Computed values

C3NH5Cl, free-standing 2D crystal; SCAN; electron affinity: 2.43 eV
MoWS3Te, free-standing 2D crystal, in-plane εxx = εyy = +3.2%; HSE06@PBE (remark: doubtful); electron affinity: 4.60 eV
CdSnSeTe, sheet; MS2 (remark: doubtful); electron affinity: 4.52 eV
CdPb5O6, sheet, on the lattice of CdSn5O6; r2SCAN+rVV10 (remark: doubtful); electron affinity: 2.50 eV